Within HSE06, trivalent Ge center back-bonded to two Ge atoms and one O atom near the Ge(001)/GeO₂ interface (0.9 Å into the Ge from interface 1, total charge 0, reaction: Ge• + HF → Ge-F + H) (remark: one path at one site in one model; not checked against measurements) is found to have a formation energy of the initial state from the neutral dangling bond and gas-phase HF of 0.04 eV and a reaction energy for infinitely separated reactants and products of 1.43 eV.